compound & symmetry & system & method & remark & result \\
\hline
Heusler Fe$_{2}$TiGe & - & - & M06-SX & - & calculated E$_{g}$^dir 2.444 eV \\
BaAg2As2 & I4/mmm & +1.6% uniaxial strain along [001], other dimensions held & r2SCAN & - & reflectance (589 nm) 38.14 %; index of refraction at 589 nm 2.912; k (589 nm) 1.877; index of refraction at 193 nm 1.385; k (193 nm) 1.772 \\
orthorhombic Ni$_{2}$MgO$_{3}$ & Cmmm, No. 65 & lattice fixed to that of MgCu$_{2}$O$_{3}$ & PBEsol+DMFT & - & maximum PM-phase persistent d-shell moment 1.809 μ_B; highest instantaneous on-site magnetic moment of the d electrons 1.864 μ_B \\
monoclinic WMoZr$_{6}$N$_{12}$ & Cm, No. 8 & uniaxial strain ∥ [010]: +0.5% & PBEsol & doubtful & hole conductivity effective mass (directional harmonic mean) 1.628 m_e \\